Calculated properties

[PBEsol ΔSCF on r²SCAN+rVV10 geometries] bare (111) surface of cubic bixbyite In₂O₃, O atom (bonded to H and C; donating an H bond to O) of intact adsorbed acetic acid, coverage 0.56 per nm² (remark: at best metastable, as a reacted form is lower): O 1s BE (vs. E_vac of the adsorbate-free surface, one-point calibration to experiment) = 537.08 eV, O 1s binding energy shift relative to the substrate peak = 1.98 eV
[r²SCAN on HSE06 geometries] monoclinic hafnium(IV) oxide, defect pair of an aluminum-on-hafnium substitution and a tungsten-on-hafnium substitution, charge -1, spin 1, about C1 symmetry: total spin population on the Al atoms = 0.01 electrons, total spin population on the Hf atoms = 0.07 electrons, total spin population on the O atoms = 0.44 electrons, total spin population on the W atoms = 1.47 electrons
[hybrid DFT (HSE06)] monoclinic zirconium(IV) oxide, defect pair of a magnesium-on-zirconium substitution and an oxygen vacancy, charge -1, spin 1/2, on the O site with 3 Zr at a mean 2.09 Å, about C1 symmetry, nucleus: O with 3 Zr at 2.09 to 2.24 Å and 1 Mg at 2.36 Å, 4.46 Å from the atom with the most spin: isotropic ¹⁷O hyperfine constant A_iso = -8.82 MHz, anisotropic ¹⁷O hyperfine coupling constant b (A∥ = a + 2b) = -3.87 MHz, ¹⁷O quadrupole coupling constant = 1.34 MHz, η_EFG = 0.40, spin-up minus spin-down electron count in the atom's Voronoi cell = 0.047 electrons, integrated s spin density inside the atomic PAW sphere = 0.001 electrons
[hybrid DFT (HSE06)] galena (PbS) (Fm-3m), Mn on Pb's site, with the pure elements as reservoirs (remark: a hybrid suits this metal reservoir poorly; not checked against measurements): midgap formation energy = -1.37 eV, lowest-formation-energy charge state at midgap = 0.00 e, defect formation energy of the 0 charge state for E_F at the valence band edge = -1.37 eV
[r²SCAN+rVV10//rev-vdW-DF2] HCOOH(ad) → CHOH(ad) + O(ad) on Cp/Ru(0001) (Cp precoverage 1.9 × 10¹⁴ cm⁻²), 1.59 nm² cell (remark: the same calculation in rev-vdW-DF2 missed its lab check on clean surfaces' barriers): reaction barrier measured from the adsorbed reactant = 0.69 eV
[HSE06 on r²SCAN geometries] amorphous In-Zn oxide (In:Zn = 1:3), O atom (bonded to 4 Zn; 3.07 Å from the defect) at two interstitial H from a split H2 (charge 0; as one H on metal and a hydroxyl; the metals nearest to either H are Zn at 1.6 Å, Zn at 1.7 Å, Zn at 2.5 Å, Zn at 2.5 Å and In at 2.7 Å) (remark: such values missed their lab check; a learned potential made the glass; includes a lasting rearrangement of the glass): ¹⁷O QCC (C_Q) = -1.51 MHz
[HSE06-D3(BJ)//r²SCAN+rVV10] β-Si3N4(0001) with 6.0 NH2 and 6.0 NH per nm², reaction N-H* + BEt3 → N-BEt2* + C2H6 (first ligand exchange), 1.50 nm² cell (remark: r2SCAN+rVV10 missed its lab check on barriers): forward barrier from the adsorbed state = 1.58 eV, transition state energy E_TS referenced to the non-interacting reactants = 0.53 eV, reverse barrier height measured from the adsorbed product state = 2.33 eV, overall activation energy (maximum energy increase from any state to any later state, including desorption) = 1.58 eV
[PBEsol on HSE06 geometries] α-aluminum(III) oxide (R3̄c), defect pair of a nitrogen-on-oxygen substitution and a zinc-on-aluminum substitution, charge -1, spin 1/2, about C1 symmetry, nucleus: N with 3 Al at 1.86 to 1.94 Å and 1 Zn at 2.20 Å, part of the defect and with the most spin: isotropic hyperfine parameter A_iso of ¹⁴N = 16.3 MHz, ¹⁴N anisotropic hyperfine constant b (A∥ = a + 2b) = 32.9 MHz, C_Q(¹⁴N) = 5.65 MHz, spin-up minus spin-down electron count in the atom's Voronoi cell = 0.702 electrons
[ωB97M-V/C-PCM//B3LYP-D4] Cd–Se bond oxidation in Cd(OH)(H₂O)₂-SeH (CdSe cluster model) by aqueous Br₂, 3 further explicit waters, etchant at 1 mol/L, multistep oxidation (remark: this method missed its lab check; rough, as its top isn't a saddle; the metal has fewer neighbors than in many solids, so may react far more easily than its film; the metal may hold too few waters; ωB97M-V's barriers on metals are below measured ones): ΔG‡(25 °C, largest rise from reactants or any earlier minimum) = 9.8 kJ/mol, log10 of the Eyring rate constant per bond (s⁻¹) at 25 °C and 1 M etchant = 11.1
[DFT (r2SCAN)] OsAl (Pm3̄m), calcium-on-osmium substitution (remark: not checked against measurements): Ca impurity formation energy, referenced to bulk Ca and bulk Os = 2.35 eV
[hybrid DFT (HSE06)] silicon monovacancy near the interface of Si₂N₂O with the (001) face of silicon, 3.5 Å into the Si from interface 2, at a site bonded to 4 Si, Fermi level at the VBM of Si, against Si (remark: one site in one model; a nearby site is lower; a lower state of another sort isn't counted; includes a wider rearrangement of the stack; not converged with the cell's size; not checked against measurements): formation energy of the defect with charge q = 0 = 2.54 eV
[LAK on r²SCAN geometries] amorphous 10:1:1 indium-gallium-zinc oxide, Ga atom (bonded to 4 O at 1.84 to 1.89 Å), defect-free, quenched sample 5 (remark: such values missed their lab check; a learned potential made the glass): C_Q(⁷¹Ga) = -15.9 MHz
[rev-vdW-DF2] the reaction MoF5* → MoF4* + F* on Mo(110) precovered with 14.3 Zn per nm², 1.12 nm² cell (remark: this method missed its lab check on clean surfaces' barriers; the barrier may be too high, as the path starts above the reactants' lowest state): reaction barrier measured from the adsorbed reactant = 0.29 eV, transition-state energy referenced to the vapor-phase reactant = -0.93 eV, E_TS(covered) − E_TS(clean), both relative to the gas phase = 2.98 eV
[TASK on r²SCAN geometries] cubic SrTiO3 (Pm-3m) with La on 6.25% of the Sr sites (1.0×10²¹ cm⁻³), periodic array of neutral dopants, at the undoped r2SCAN lattice, no spin-orbit coupling (remark: not checked against measurements; forms that distort the whole host were lower): Fermi energy E_F above the conduction-band minimum (CBM) = 0.137 eV
[r²SCAN with semicore states] amorphous In-Ga-Zn oxide (In:Ga:Zn = 2:3:1), O atom (bonded to 2 In and 2 Ga at 1.89 to 2.40 Å), defect-free, quenched sample 6 (remark: such values missed their lab check; a learned potential made the glass): ¹⁷O QCC (C_Q) = 4.20 MHz
[DFT-PBEsol] α-cristobalite SiO₂(101) surface with 4.9 single silanol groups per nm², band of the Si-O stretch of OH bonded to Si (mixed with the symmetric N-C stretch of CH3 bonded to N; one mode per cell) at the reacting site after the step O-H* + HfCp(NMe2)3 → O-Hf(NMe2)3* + CpH, 1.6 nm² cell (remark: not checked against measurements; the product may have lower forms; rough, from few k-points): total in-plane IR intensity per cell (both components added) = 32 km/mol
[RPBE//r²SCAN+rVV10] Ge(111) surface with each topmost Ge atom bonded to one H atom, etch step (*Ge)SiCl3 + HF(g) + H2O(g) → *GeH + H2O(g) + SiCl3F(g) (HF breaking the last Si-Ge back bond, with H2O as the proton's relay), 1.25 nm² cell (remark: r2SCAN+rVV10 missed its lab check on barriers): forward barrier from the adsorbed state = 1.70 eV, transition state energy E_TS referenced to the free reactants = 1.45 eV, activation energy of the reverse reaction starting from the adsorbed products = 2.50 eV
[rev-vdW-DF2//r²SCAN+rVV10] Ni(111) at zero adsorbate coverage, etch step XeF2(g) → F (on 3 Ni) + XeF (on 2 Ni) (XeF2 breaking its Xe-F bond), 0.83 nm² cell (remark: not checked against measurements): ΔE_rxn (separated reactants → product) = -1.99 eV
[DD-r²SCAN] sinoite (disilicon dinitride oxide), vanadium-on-silicon substitution, net spin 0 μB at charge +1 and 1 μB at charge 0: total mass-weighted distortion ΔQ (+1/0) = 1.34 amu^½ Å, largest shift in atomic position between the relaxed +1 and 0 charge states = 0.16 angstrom
[r²SCAN ΔSCF] TaN(001)/amorphous Al₂O₃/TaN(001), Al atom (bonded to 5 O at 1.82 to 2.05 Å; 3.1 Å into the amorphous Al2O3 from the electrode's outer plane) in a stack (remark: atoms' shifts narrowly missed their lab check; one small model of the interface; the stack has a lower, rebuilt form; the shift's zero is unsure by a few tenths of an eV; the frozen core made Al's shifts 12% off in test molecules): core-level shift (CLS) of Al 2p from its mean binding energy in amorphous Al₂O₃ between 3 and 5.5 Å from the metal = 0.41 eV
[transition-state theory with Eckart tunneling on ωB97M-V//ωB97X-D3(BJ)] gas-phase abstraction Sc(Me-amd)Cp2 + CH3 → Sc(CH3NC(CH2)NCH3)Cp2 + CH4, Me-amd: N,N'-dimethylacetamidinate (remark: not checked against measurements): log10 per-collision reaction probability (HPL, 100 °C) = -10.2, log10 per-collision reaction probability (HPL, 200 °C) = -9.3, log10 per-collision reaction probability (HPL, 300 °C) = -8.6, log10 per-collision reaction probability (HPL, 400 °C) = -8.1
[rev-vdW-DF2] atomic I adsorbed on Co/Si-terminated CoSi(100) precovered with 1.3 iPr-amd per nm², 1.56 nm² cell, iPr-amd: N,N'-diisopropylacetamidinate (remark: this method missed its lab check on clean surfaces; the clean surface's cell may differ in width): change in adsorption energy relative to the clean surface (positive = weaker binding) = -0.06 eV
[DFT (LDA)] ZrO₂ + 12.5 at.% Gd (cation basis), orthorhombic Pbca, antipolar, with 3.12% of O sites empty to balance the dopant charge, clamped to the polar phase's (001) plane at -2% biaxial strain, in its own lowest orientation, one quasi-random Zr28Gd4O62 cell (remark: not checked against measurements): E_rel (reference: monoclinic film) = -33.8 meV per formula unit
[PBE0-D3(BJ) on r²SCAN+rVV10 geometries] boron-doped amorphous silica (4 B per 15 Si, Si₃₀B₈O₇₂ supercell), one HF molecule, at one cell's bottleneck, in a ring of 8 Si and 8 O atoms, centred 1.85 Å from the nearest atom of the undisturbed glass, closest contact H to O 1.63 Å (remark: not checked against measurements; the glass is a bond-switching model): bottleneck energy of the easiest permeation path through the glass, relative to the permeant in vacuum = 0.09 eV, bottleneck energy of the easiest diffusion path through the glass, relative to the most stable site = 0.55 eV